Simulation summary

cubic Na6BaCl8 in Fm-3m by r2SCAN+rVV10 => volume 24.6 Å³ per atom
tetragonal CsLiZnSe2 in I-4m2 by r2SCAN+rVV10 => volume 25.3 Å³ per atom